Simulation summary

1. AgCu2Co7 (Amm2, No. 38): PBEsol energy of formation 0.2 eV per atom
2. ordered PtIn0.5Ga1.5 (Pn-3m, No. 224): PBEsol energy of formation -0.5 eV per atom
3. TaSe4 (P4/mcc, No. 124): HSE06 (remark: doubtful: it includes the strain energy of another functional's geometry) energy of formation -0.6 eV per atom
4. Ag7Au3 (C2/m, No. 12): PBEsol energy of formation 0.0 eV per atom
5. VFe4AlSi2 (R-3m): r²SCAN (remark: doubtful) energy of formation -0.4 eV per atom
6. NiPt2Fe3 (C2/m, No. 12): GAM (remark: doubtful: it includes the strain energy of another functional's geometry) energy of formation -0.1 eV per atom
7. Rh6Mg5Si (Cmmm, No. 65): r²SCAN energy of formation -0.6 eV per atom
8. BaIr2PdGa4 (R-3m): BEEF-vdW (remark: doubtful: it includes the strain energy of another functional's geometry) energy of formation -0.5 eV per atom
9. MnGa (R-3m): HSE06 (remark: doubtful: it includes the strain energy of another functional's geometry) energy of formation 0.0 eV per atom
10. Ca2AuBi (Fm-3m): PET-MAD-S 1.6 (machine-learned potential) energy of formation -0.9 eV per atom
11. Sb4Te4Se3S (P1, No. 1): PBEsol energy of formation -0.1 eV per atom
12. Cu6PdPt5 (P2/m, No. 10): r²SCAN energy of formation -0.2 eV per atom
13. ZnPt4Fe (P4/mmm, No. 123): MACE-MPA-0 (machine-learned potential) energy of formation -0.3 eV per atom
14. Ba3PbO4 (Amm2): rSCAN (remark: doubtful: it includes the strain energy of another functional's geometry) energy of formation -2.4 eV per atom
15. pyrite-type tin dioxide (Pa-3, No. 205): r²SCAN energy of formation -1.8 eV per atom [measured: SnO2 (rutile, P42/mnm): formation enthalpy -138.8 kcal/mol]
16. Zn3P2O8 (P-1, No. 2): PBEsol energy of formation -2.0 eV per atom [measured: Zn3P2O8 (phase not stated): formation enthalpy -2892 kJ/mol (298 K)]